Simulation summary

* InGaZnO₄ (amorphous, low density, 5.24 g/cm³), In atom (neighbours O at 1.99, 2.03, 2.07 and 2.11 Å; nearest metal Zn at 3.27 Å; 4.49 Å from the defect) at an O vacancy (charge +1; the missing O was bonded to 2 In, 1 Ga and 1 Zn; nearest metals Ga at 1.8 Å, Zn at 2.3 Å, In at 2.4 Å, In at 3.1 Å and Ga at 3.7 Å): LAK on r2SCAN geometries (remark: a learned potential made the glass; this form is never the stable one in HSE06) spin-up minus spin-down s-electron count in the atomic PAW sphere 0.003 electrons, l = 1 projected spin population in the atom's PAW augmentation sphere 0.000 electrons, spin-up minus spin-down d occupation in the atom's PAW sphere 0.000 electrons
* amorphous phase of In-Ga-Zn-O with 3:2:1 cation stoichiometry, O atom (neighbours Ga at 1.96 Å (which has 5 O), Ga at 1.97 Å (5 O), In at 2.21 Å (4 O), In at 2.28 Å (6 O); 3.82 Å from the defect) at an O vacancy holding one H (charge 0; as H on metal; the missing O was bonded to 1 In, 1 Ga and 1 Zn; nearest metals Ga at 1.9 Å, In at 2.0 Å, Zn at 2.3 Å, In at 2.8 Å and Ga at 3.0 Å): LAK on r2SCAN geometries (remark: a learned potential made the glass; it may ionize in a larger cell; this form is never the stable one in HSE06) spin-up minus spin-down s-electron count in the atomic PAW sphere 0.007 electrons, l = 1 projected spin population in the atom's PAW augmentation sphere 0.054 electrons
* amorphous In-Ga-Zn oxide (In:Ga:Zn = 1:3:6), Zn atom (neighbours O at 1.93, 1.95, 2.03, 2.27 and 2.37 Å; nearest metal Zn at 2.99 Å; 3.49 Å from the defect) at an O vacancy (charge +1; the missing O was bonded to 1 In, 1 Ga and 2 Zn; nearest metals Ga at 1.8 Å, In at 2.0 Å, Zn at 2.1 Å, Zn at 2.1 Å and Zn at 3.5 Å): DFT-r2SCAN (remark: a learned potential made the glass; this form is never the stable one in HSE06) spin-up minus spin-down s-electron count in the atomic PAW sphere 0.003 electrons, l = 1 projected spin population in the atom's PAW augmentation sphere 0.003 electrons, spin-up minus spin-down d occupation in the atom's PAW sphere 0.001 electrons
* amorphous phase of In-Ga-Zn-O with 2:1:3 cation stoichiometry, O atom (neighbours Ga at 1.93 Å (which has 5 O), Zn at 1.97 Å (4 O), Zn at 2.05 Å (4 O); 2.64 Å from the defect) at interstitial H (charge 0; as H on metal; nearest metals Zn at 1.7 Å, Zn at 1.7 Å, Zn at 2.6 Å, Zn at 2.8 Å and Zn at 3.1 Å): HSE06 on r2SCAN geometries (remark: a learned potential made the glass; this form is never the stable one in HSE06) spin-up minus spin-down s-electron count in the atomic PAW sphere 0.004 electrons, l = 1 projected spin population in the atom's PAW augmentation sphere 0.155 electrons
* amorphous In-Ga-Zn oxide (In:Ga:Zn = 2:1:2), H atom (neighbours Zn at 1.86 Å (which has 3 O), In at 1.93 Å (5 O), In at 2.23 Å (5 O); nearest O at 2.35 and 2.56 Å) at an O vacancy holding one H (charge 0; as H on metal; the missing O was bonded to 2 In and 2 Zn; nearest metals Zn at 1.9 Å, In at 2.1 Å, In at 2.3 Å, Zn at 2.4 Å and Ga at 2.7 Å): HSE06 on r2SCAN geometries (remark: a learned potential made the glass; it may ionize in a larger cell; this form is never the stable one in HSE06) spin-up minus spin-down s-electron count in the atomic PAW sphere 0.000 electrons
* amorphous GaZnO_x (Ga/Zn = 5/1), Ga atom (neighbours O at 1.84, 1.86 and 1.89 Å; nearest metal Ga at 2.96 Å; 1.66 Å from the defect) with the most spin in its sphere at an O vacancy (charge +1; the missing O was bonded to 3 Ga; nearest metals Ga at 1.7 Å, Ga at 1.9 Å, Ga at 2.1 Å, Ga at 2.8 Å and Zn at 3.1 Å): LAK on r2SCAN geometries (remark: a learned potential made the glass; this form is never the stable one in HSE06) spin-up minus spin-down s-electron count in the atomic PAW sphere 0.096 electrons, l = 1 projected spin population in the atom's PAW augmentation sphere 0.100 electrons, spin-up minus spin-down d occupation in the atom's PAW sphere 0.010 electrons
* amorphous phase of In-Ga-Zn-O with 1:1:2 cation stoichiometry, In atom (neighbours O at 2.09, 2.11, 2.16, 2.20 and 2.21 Å; nearest metal In at 3.03 Å; 6.34 Å from the defect) at an O vacancy holding one H (charge 0; as H on metal; the missing O was bonded to 2 Ga and 1 Zn; nearest metals In at 1.9 Å, Zn at 2.2 Å, Ga at 2.7 Å, In at 3.0 Å and Ga at 3.1 Å): HSE06 on r2SCAN geometries (remark: a learned potential made the glass; it may ionize in a larger cell; this form is never the stable one in HSE06) spin-up minus spin-down s-electron count in the atomic PAW sphere 0.001 electrons, l = 1 projected spin population in the atom's PAW augmentation sphere 0.000 electrons, spin-up minus spin-down d occupation in the atom's PAW sphere 0.000 electrons
* amorphous phase of In-Ga-Zn-O with 1:4:1 cation stoichiometry, O atom (neighbours Ga at 1.83 Å (which has 4 O), Ga at 1.86 Å (3 O), Zn at 1.86 Å (4 O); 3.09 Å from the defect) at an O vacancy (charge +1; the missing O was bonded to 2 Ga and 1 Zn; nearest metals Zn at 1.8 Å, Ga at 1.8 Å, Ga at 2.3 Å, Zn at 3.5 Å and In at 3.6 Å): HSE06 on r2SCAN geometries (remark: a learned potential made the glass; this form is never the stable one in HSE06) spin-up minus spin-down s-electron count in the atomic PAW sphere 0.007 electrons, l = 1 projected spin population in the atom's PAW augmentation sphere 0.048 electrons
* amorphous InZnO_x (In/Zn = 1/1), Zn atom (neighbours O at 1.84, 1.89 and 2.01 Å; nearest metal Zn at 2.82 Å; 2.4 Å from the defect) at an O vacancy (charge +1; the missing O was bonded to 1 In and 3 Zn; nearest metals In at 1.7 Å, Zn at 2.2 Å, Zn at 2.4 Å, Zn at 2.9 Å and Zn at 3.3 Å): HSE06 on r2SCAN geometries (remark: a learned potential made the glass; it may ionize in a larger cell; this form is never the stable one in HSE06) spin-up minus spin-down s-electron count in the atomic PAW sphere 0.003 electrons, l = 1 projected spin population in the atom's PAW augmentation sphere 0.015 electrons, spin-up minus spin-down d occupation in the atom's PAW sphere 0.014 electrons
* amorphous GaZnO_x (Ga/Zn = 2/1), H atom (neighbours Ga at 1.60 Å (which has 3 O), Ga at 2.00 Å (3 O); nearest O at 2.62 and 2.83 Å) at an O vacancy holding one H (charge 0; as H on metal; the missing O was bonded to 3 Ga; nearest metals Ga at 1.6 Å, Ga at 2.1 Å, Ga at 2.1 Å, Zn at 3.4 Å and Ga at 3.5 Å): HSE06 on r2SCAN geometries (remark: a learned potential made the glass; this form is never the stable one in HSE06) spin-up minus spin-down s-electron count in the atomic PAW sphere 0.017 electrons
* amorphous phase of In-Ga-Zn-O with 1:2:1 cation stoichiometry, O atom (neighbours Ga at 1.80 Å (which has 3 O), Zn at 1.93 Å (4 O), In at 2.18 Å (6 O); 4.39 Å from the defect) at an O vacancy holding one H (charge 0; as H on metal; the missing O was bonded to 1 In and 2 Ga; nearest metals Ga at 1.9 Å, In at 2.1 Å, Ga at 2.6 Å, Zn at 2.7 Å and In at 3.3 Å): LAK on r2SCAN geometries (remark: a learned potential made the glass; this form is never the stable one in HSE06) spin-up minus spin-down s-electron count in the atomic PAW sphere 0.003 electrons, l = 1 projected spin population in the atom's PAW augmentation sphere 0.043 electrons
* amorphous InGaO_x (In/Ga = 1/2), Ga atom (neighbours O at 1.80, 1.84, 1.84 and 1.88 Å; nearest metal Ga at 2.95 Å; 2.62 Å from the defect) at interstitial H (charge 0; as H on metal; nearest metals Ga at 2.1 Å, Ga at 2.5 Å, In at 2.5 Å, Ga at 2.6 Å and Ga at 3.1 Å): LAK on r2SCAN geometries (remark: a learned potential made the glass; this form is never the stable one in HSE06) spin-up minus spin-down s-electron count in the atomic PAW sphere -0.001 electrons, l = 1 projected spin population in the atom's PAW augmentation sphere -0.003 electrons, spin-up minus spin-down d occupation in the atom's PAW sphere -0.001 electrons
* amorphous phase of In-Ga-Zn-O with 5:1:3 cation stoichiometry, In atom (neighbours O at 2.08, 2.09, 2.11, 2.22 and 2.34 Å; nearest metal Ga at 3.13 Å; 2.48 Å from the defect) at an O vacancy (charge +1; the missing O was bonded to 3 In and 1 Zn; nearest metals Zn at 1.8 Å, In at 2.2 Å, In at 2.3 Å, In at 2.5 Å and In at 3.6 Å): DFT-r2SCAN (remark: a learned potential made the glass; it may ionize in a larger cell; this form is never the stable one in HSE06) spin-up minus spin-down s-electron count in the atomic PAW sphere 0.004 electrons, l = 1 projected spin population in the atom's PAW augmentation sphere 0.000 electrons, spin-up minus spin-down d occupation in the atom's PAW sphere 0.001 electrons
* amorphous In-Zn oxide (In:Zn = 1:5), Zn atom (neighbours O at 1.92, 1.95 and 1.96 Å; H at 1.72 Å; nearest metal Zn at 2.84 Å; 1.72 Å from the defect) at interstitial H (charge 0; as H on metal; nearest metals Zn at 1.7 Å, Zn at 1.7 Å, Zn at 2.5 Å, Zn at 2.9 Å and Zn at 3.0 Å): HSE06 on r2SCAN geometries (remark: a learned potential made the glass; the structure isn't a minimum in HSE06; this form is never the stable one in HSE06) spin-up minus spin-down s-electron count in the atomic PAW sphere -0.007 electrons, l = 1 projected spin population in the atom's PAW augmentation sphere 0.013 electrons, spin-up minus spin-down d occupation in the atom's PAW sphere 0.044 electrons
* amorphous InZnO_x (In/Zn = 1/2), H atom (neighbours Zn at 1.66 Å (which has 3 O), In at 2.18 Å (5 O); nearest O at 2.35 and 2.47 Å) with the most spin in its sphere at interstitial H (charge 0; as H on metal; nearest metals Zn at 1.7 Å, In at 2.2 Å, Zn at 2.3 Å, Zn at 2.7 Å and In at 3.2 Å): HSE06 on r2SCAN geometries (remark: a learned potential made the glass; the structure isn't a minimum in HSE06; this form is never the stable one in HSE06) spin-up minus spin-down s-electron count in the atomic PAW sphere 0.239 electrons
* amorphous InGaO_x (In/Ga = 1/1), Ga atom (neighbours O at 1.85, 1.85, 1.93 and 1.96 Å; nearest metal In at 3.05 Å; 1.97 Å from the defect) at an O vacancy holding one H (charge 0; as H on metal; the missing O was bonded to 1 In and 2 Ga; nearest metals In at 1.6 Å, Ga at 2.0 Å, Ga at 2.7 Å, Ga at 3.5 Å and In at 3.7 Å): LAK on r2SCAN geometries (remark: a learned potential made the glass; this form is never the stable one in HSE06) spin-up minus spin-down s-electron count in the atomic PAW sphere 0.004 electrons, l = 1 projected spin population in the atom's PAW augmentation sphere 0.017 electrons, spin-up minus spin-down d occupation in the atom's PAW sphere 0.012 electrons
* amorphous phase of In-Ga-Zn-O with 1:3:2 cation stoichiometry, Zn atom (neighbours O at 1.92, 1.96, 2.03 and 2.49 Å; nearest metal Ga at 2.82 Å; 1.78 Å from the defect) at an O vacancy (charge +1; the missing O was bonded to 1 In, 1 Ga and 2 Zn; nearest metals Ga at 1.6 Å, Zn at 1.8 Å, In at 2.6 Å, Zn at 2.8 Å and Ga at 3.4 Å): HSE06 on r2SCAN geometries (remark: a learned potential made the glass; this form is never the stable one in HSE06) spin-up minus spin-down s-electron count in the atomic PAW sphere 0.019 electrons, l = 1 projected spin population in the atom's PAW augmentation sphere 0.023 electrons, spin-up minus spin-down d occupation in the atom's PAW sphere 0.008 electrons
* amorphous Ga-Zn oxide (Ga:Zn = 1:1), Ga atom (neighbours O at 1.86, 1.86 and 1.94 Å; nearest metal Ga at 3.07 Å; 1.73 Å from the defect) with the most spin in its sphere at an O vacancy (charge +1; the missing O was bonded to 2 Ga and 1 Zn; nearest metals Ga at 1.7 Å, Ga at 2.9 Å, Zn at 3.0 Å, Ga at 3.0 Å and Ga at 3.7 Å): LAK on r2SCAN geometries (remark: a learned potential made the glass; this form is never the stable one in HSE06) spin-up minus spin-down s-electron count in the atomic PAW sphere 0.179 electrons, l = 1 projected spin population in the atom's PAW augmentation sphere 0.129 electrons, spin-up minus spin-down d occupation in the atom's PAW sphere -0.003 electrons
* amorphous GaZnO_x (Ga/Zn = 1/2), Zn atom (neighbours O at 1.96, 1.97, 1.98 and 1.99 Å; nearest metal Ga at 3.14 Å; 5.21 Å from the defect) at interstitial H (charge 0; as a hydroxyl; nearest metals Ga at 2.4 Å, Zn at 2.5 Å, Ga at 2.6 Å, Zn at 2.7 Å and Zn at 2.8 Å): LAK on r2SCAN geometries (remark: a learned potential made the glass; this form is never the stable one in HSE06) spin-up minus spin-down s-electron count in the atomic PAW sphere 0.004 electrons, l = 1 projected spin population in the atom's PAW augmentation sphere 0.003 electrons, spin-up minus spin-down d occupation in the atom's PAW sphere 0.003 electrons
* amorphous phase of In-Ga-Zn-O with 3:1:1 cation stoichiometry, O atom (neighbours Zn at 1.94 Å (which has 4 O), Zn at 2.00 Å (4 O), In at 2.11 Å (4 O); 3.22 Å from the defect) at an O vacancy (charge +1; the missing O was bonded to 2 In and 2 Zn; nearest metals Zn at 1.7 Å, In at 2.1 Å, Zn at 2.3 Å, In at 2.4 Å and In at 3.8 Å): DFT-r2SCAN (remark: a learned potential made the glass; it may ionize in a larger cell; this form is never the stable one in HSE06) spin-up minus spin-down s-electron count in the atomic PAW sphere 0.008 electrons, l = 1 projected spin population in the atom's PAW augmentation sphere 0.086 electrons
* amorphous In-Ga-Zn oxide (In:Ga:Zn = 5:1:6), Zn atom (neighbours O at 1.89, 2.04, 2.15, 2.19 and 2.47 Å; H at 1.78 Å; nearest metal Zn at 2.50 Å; 1.78 Å from the defect) at interstitial H (charge 0; as H on metal; nearest metals Zn at 1.8 Å, Zn at 1.8 Å, Zn at 1.8 Å, In at 2.9 Å and Zn at 3.3 Å): DFT-r2SCAN (remark: a learned potential made the glass; the structure isn't a minimum in HSE06; this form is never the stable one in HSE06) spin-up minus spin-down s-electron count in the atomic PAW sphere -0.004 electrons, l = 1 projected spin population in the atom's PAW augmentation sphere -0.006 electrons, spin-up minus spin-down d occupation in the atom's PAW sphere 0.060 electrons
* amorphous In-Ga-Zn oxide (In:Ga:Zn = 1:1:4), O atom (neighbours Ga at 1.85 Å (which has 4 O), Ga at 1.85 Å (3 O), Zn at 1.98 Å (5 O); 3.0 Å from the defect) at an O vacancy (charge +1; the missing O was bonded to 1 Ga and 2 Zn; nearest metals Ga at 1.8 Å, Zn at 2.0 Å, Zn at 2.3 Å, Zn at 3.1 Å and Zn at 3.1 Å): HSE06 on r2SCAN geometries (remark: a learned potential made the glass; this form is never the stable one in HSE06) spin-up minus spin-down s-electron count in the atomic PAW sphere 0.006 electrons, l = 1 projected spin population in the atom's PAW augmentation sphere 0.044 electrons
* Ga₂O₃ with an amorphous structure, Ga atom (neighbours O at 1.85, 1.85, 1.89 and 1.91 Å; nearest metal Ga at 2.99 Å; 4.38 Å from the defect) at an O vacancy (charge +1; the missing O was bonded to 3 Ga; nearest metals Ga at 1.8 Å, Ga at 1.9 Å, Ga at 2.6 Å, Ga at 3.1 Å and Ga at 3.5 Å): DFT-r2SCAN (remark: a learned potential made the glass; this form is never the stable one in HSE06) spin-up minus spin-down s-electron count in the atomic PAW sphere 0.004 electrons, l = 1 projected spin population in the atom's PAW augmentation sphere 0.004 electrons, spin-up minus spin-down d occupation in the atom's PAW sphere 0.001 electrons
* amorphous phase of In-Ga-Zn-O with 3:1:2 cation stoichiometry, O atom (neighbours Ga at 1.80 Å (which has 3 O), Zn at 1.98 Å (4 O), In at 2.13 Å (6 O); 2.23 Å from the defect) at an O vacancy (charge +1; the missing O was bonded to 2 In and 1 Ga; nearest metals Ga at 1.7 Å, In at 2.2 Å, In at 2.4 Å, Ga at 3.2 Å and Zn at 3.4 Å): LAK on r2SCAN geometries (remark: a learned potential made the glass; it may ionize in a larger cell; this form is never the stable one in HSE06) spin-up minus spin-down s-electron count in the atomic PAW sphere 0.005 electrons, l = 1 projected spin population in the atom's PAW augmentation sphere 0.059 electrons